Q: What does r2SCAN ΔSCF on r2SCAN+rVV10 geometries give for a C atom (in a molecule with no bond to the surface; bonded to 3 C and Ru; one of 3 alike) of intact adsorbed (2,4-dimethylpentadienyl)(ethylcyclopentadienyl)ruthenium on OH-terminated α-cristobalite SiO₂(101) bearing 4.9 single Si–OH groups per square nanometer (areal coverage of 0.61 per square nanometer) (remark: its lab check passed, but had no case like this)?
A: The EB(C 1s) (adsorbate-free surface E_vac = 0, calibrated to one experimental line) is 290.42 eV.